* G-phase Hf6Pd16Si7: LDA crystallographic density D_x 11.54 g/cm3, decomposition energy ΔE_d (compound minus competing phases) 55 meV per atom, total DOS at the Fermi energy 0.41 per eV per atom
* PbZr2SnSe2S4 in Pmn21: r2SCAN+rVV10 crystallographic density D_x 5.32 g/cm3, decomposition energy ΔE_d (compound minus competing phases) 18 meV per atom, cohesive energy (E_coh) 4.89 eV/atom
* HfIrGa5 in P4/mmm: r2SCAN crystallographic density D_x 10.13 g/cm3, decomposition energy ΔE_d (compound minus competing phases) 19 meV per atom, cohesive energy (E_coh) 4.39 eV/atom, total DOS at the Fermi energy 0.33 per eV per atom
* GdHS in P-6m2: r2SCAN crystallographic density D_x 6.71 g/cm3, decomposition energy ΔE_d (compound minus competing phases) -86 meV per atom, cohesive energy (E_coh) 4.84 eV/atom
* Y3Cu3Sb4 (yttrium copper antimonide) in I-43d: r2SCAN+rVV10 crystallographic density D_x 7.26 g/cm3, decomposition energy ΔE_d (compound minus competing phases) 1 meV per atom, cohesive energy (E_coh) 4.51 eV/atom
* TlSmSe2 in R-3m: r2SCAN crystallographic density D_x 7.04 g/cm3, decomposition energy ΔE_d (compound minus competing phases) -62 meV per atom [lab value: TlSmSe2 (monoclinic): density = 6.94 g/cm³ (X-ray)]
* Ba4Ti7TaAs8O4 in Pmmm: r2SCAN crystallographic density D_x 5.89 g/cm3, decomposition energy ΔE_d (compound minus competing phases) 27 meV per atom, cohesive energy (E_coh) 5.22 eV/atom, total DOS at the Fermi energy 0.26 per eV per atom
* Fe15Pd44C (iron palladium carbide) in P4/m: r2SCAN crystallographic density D_x 10.72 g/cm3, decomposition energy ΔE_d (compound minus competing phases) 80 meV per atom, cohesive energy (E_coh) 4.38 eV/atom, total DOS at the Fermi energy 0.47 per eV per atom
* KSrAuTe in P4/mmm: r2SCAN+rVV10 crystallographic density D_x 5.17 g/cm3, decomposition energy ΔE_d (compound minus competing phases) 193 meV per atom, cohesive energy (E_coh) 3.35 eV/atom
* NiPdAl2Si2 (nickel palladium aluminum silicide) in P-4m2: r2SCAN crystallographic density D_x 5.11 g/cm3, decomposition energy ΔE_d (compound minus competing phases) 53 meV per atom, cohesive energy (E_coh) 4.74 eV/atom, total DOS at the Fermi energy 0.22 per eV per atom
* intermetallic Ti6RhGa in Pm-3: r2SCAN crystallographic density D_x 5.96 g/cm3, decomposition energy ΔE_d (compound minus competing phases) 36 meV per atom, cohesive energy (E_coh) 4.94 eV/atom, total DOS at the Fermi energy 0.67 per eV per atom
* BaSi2O5 in Pnma: r2SCAN crystallographic density D_x 3.76 g/cm3, decomposition energy ΔE_d (compound minus competing phases) -8 meV per atom, cohesive energy (E_coh) 6.37 eV/atom [lab value: density = 3.73 g/cm³]
* NaLi3TiTeSe3 in Pnma: r2SCAN+rVV10 crystallographic density D_x 3.39 g/cm3, decomposition energy ΔE_d (compound minus competing phases) 36 meV per atom, cohesive energy (E_coh) 3.65 eV/atom
* Ce2ZrO6 in C2/c: r2SCAN crystallographic density D_x 6.80 g/cm3, cohesive energy (E_coh) 7.08 eV/atom
* ordered Hg0.25Zn0.75Se in P-43m: r2SCAN+rVV10 crystallographic density D_x 6.18 g/cm3, decomposition energy ΔE_d (compound minus competing phases) 20 meV per atom, cohesive energy (E_coh) 2.74 eV/atom
* Be5TiN4 (beryllium titanium nitride) in Pnnm: r2SCAN crystallographic density D_x 3.45 g/cm3, decomposition energy ΔE_d (compound minus competing phases) 86 meV per atom, cohesive energy (E_coh) 5.51 eV/atom